Simulation summary

Formula	Symmetry	Theory	Remark	Total magnetic moment per atom [μB per atom]
Y2Ru2In	P4/mbm, tetragonal	r2SCAN meta-GGA	-	0.0
V2AlC MAX phase	P63/mmc, hexagonal	r2SCAN meta-GGA	-	0.0
Zr3Fe8Si	R-3m, rhombohedral	r2SCAN meta-GGA	-	0.0
TiTa4C5	I4/mmm, tetragonal	r2SCAN meta-GGA	-	0.0
NaAcBi2Te	P4/nmm	rev-vdW-DF2	-	0.0
ScNiAs	F-43m, cubic	DFT (PBEsol)	-	0.0
1T-Sc2CCl2	P-3m1, trigonal	r2SCAN+rVV10	-	0.0
cristobalite-type BAsO4	-	r2SCAN+rVV10	-	0.0
Zr3Cu3Sb4	I-43d, cubic	r2SCAN meta-GGA	the magnetic order is undecided	0.0
Ba2Ni2S	R-3m	r2SCAN+rVV10	-	0.0
BaPdTe	P-6m2, hexagonal	r2SCAN+rVV10	-	0.0
LaYAg2	P4/mmm, tetragonal	r2SCAN meta-GGA	the magnetic order is undecided	0.0